Compound, Symmetry, Method, Y 4d electron count per atom (filled states), Occupied Y 4d band centre relative to EF [eV], Ga 4s electron count per atom (filled states), Occupied Ga 4s band centre relative to EF [eV], Ga 4p electron count per atom (filled states), Occupied Ga 4p band centre relative to EF [eV]
Ga3MgY4, "P4/mmm, No. 123", r2SCAN, 2.2, -1.87, 1.2, -6.41, 2.4, -2.04